First-principles data

When a neutral Ga vacancy defect in Ti2Rh2Ni2GaAl (P-4m2, no. 115) (32-atom cell, from the pure elements) is calculated with DFT-PBEsol, the energy of formation is 2.7 eV.
We ran MACE-MPA-0 (machine-learned potential) on a neutral Rb vacancy defect in Rb2HfClBr5 (I4mm, no. 107) (36-atom cell, from the pure elements) (remark: doubtful: the cell's symmetry or starting geometry may have kept it from a lower structure) and found that its energy of formation is 3.1 eV.
We ran DFT (LDA) on a neutral F vacancy defect (2-fold site) in CsMgTlF4 (I4mm, no. 107) (35-atom cell, from the pure elements) (remark: doubtful) and found that its energy of formation is 5.9 eV.
We ran DFT-PBEsol on a neutral Zr vacancy defect in a sheet of ZrSeTe (36-atom cell, from the pure elements) and found that its energy of formation is 4.5 eV.
When a neutral Zn-on-Mn antisite in MnCoZn2 (P4mm, no. 99) (32-atom cell, from the pure elements) is calculated with DFT-PBEsol (remark: doubtful: it relaxed to a cell whose proportions differ from the given one's by over 8%), the energy of formation is 0.5 eV.
When a neutral Ge vacancy defect in Pd3Ge (I4/mcm, no. 140) (32-atom cell, Ge-rich) is calculated with MS0 (remark: doubtful: it includes the strain energy of another functional's geometry), the energy of formation is 3.2 eV.
When a neutral N vacancy defect (site 1 of 3) in Ga2Al4N3P3 (P3m1, no. 156) (48-atom cell, from the pure elements) is calculated with DFT-r2SCAN, the energy of formation is 4.3 eV.
We ran DFT-PBEsol on a neutral Ir vacancy (site 3 of 3) in Ir5Rh3 (Cmmm) (32-atom cell, Ir-rich) and found that its energy of formation is 1.9 eV.
When the neutral C interstitial in FeGe2 (P4_2/mnm, no. 136) (24-atom cell, Ge-rich) is calculated with DFT-PBEsol, the energy of formation is 2.9 eV.
When a neutral Mo vacancy in Mo2Ru4CuAl (R-3m) (32-atom cell, from the pure elements) is calculated with r2SCAN+SOC (remark: doubtful: it includes the strain energy of another functional's geometry), the energy of formation is 3.3 eV.
When a neutral Y vacancy defect in Y2Sc2GaN5 (R-3m, no. 166) (30-atom cell, from the pure elements) is calculated with DFT-r2SCAN, the energy of formation is 9.0 eV.
We ran mBEEF on a neutral Ge vacancy defect in NaGeCl3 (R3c, no. 161) (30-atom cell, from the pure elements) (remark: doubtful: it includes the strain energy of another functional's geometry) and found that its energy of formation is 1.2 eV.
When a neutral Ge-on-Co antisite in TiIrCoGe (I-4m2, no. 119) (32-atom cell, from the pure elements) is calculated with r2SCAN+rVV10, the energy of formation is 2.2 eV.
When a neutral Si vacancy (site 9 of 12) in GeSi12C3 (P1) (32-atom cell, from the pure elements) is calculated with DFT (LDA) (remark: doubtful: it includes the strain energy of another functional's geometry), the energy of formation is 1.2 eV.
We ran DFT-PBEsol on a neutral P-on-Ga antisite (site 2 of 7) in Ga7P6As (R3m, no. 160) (42-atom cell, from the pure elements) and found that its energy of formation is 2.7 eV.
When a neutral Y vacancy defect in MgYPd2 (P4/mmm, no. 123) (32-atom cell, from the pure elements) is calculated with DFT-HSE06 (remark: doubtful: it includes the strain energy of another functional's geometry), the energy of formation is 2.3 eV.
When a neutral Pt vacancy in Pt2Pd (I4/mmm) (27-atom cell, Pd-rich) is calculated with DFT-r2SCAN, the energy of formation is 0.9 eV.
When the neutral H interstitial in CsLaPbF6 (P3, no. 143) (27-atom cell, from the pure elements) is calculated with r2SCAN+rVV10, the energy of formation is 2.3 eV.
We ran rVV10 on a neutral Te vacancy (site 4 of 6) in Sc2BiSbTe6 (Cm) (30-atom cell, from the pure elements) and found that its energy of formation is 2.5 eV.
We ran DFT-r2SCAN on a neutral In-on-As antisite (next to 4 Ga) in InGaAs2 (Pmm2) (24-atom cell, from the pure elements) and found that its energy of formation is 2.3 eV.
When a neutral Ni-on-P antisite in Ti5Ni4P4 (P-1) (26-atom cell, from the pure elements) is calculated with DFT-HSE06 (remark: doubtful: it includes the strain energy of another functional's geometry), the energy of formation is 3.3 eV.
We ran r2SCAN+SOC on a neutral Pt-on-Cu antisite (next to 3 Al, 6 Cu and 3 Pt) in PtCu3Al (R3m) (35-atom cell, from the pure elements) (remark: doubtful: it includes the strain energy of another functional's geometry) and found that its energy of formation is -1.0 eV.
When a neutral Te vacancy defect (site 5 of 7) in W2Mo2STe7 (P3m1, no. 156) (36-atom cell, from the pure elements) is calculated with SOGGA (remark: doubtful: it includes the strain energy of another functional's geometry), the energy of formation is 2.3 eV.
We ran DFT-PBEsol on a neutral Nb-on-Ir antisite in Nb2IrRh (P4/mmm) (32-atom cell, from the pure elements) and found that its energy of formation is 1.9 eV.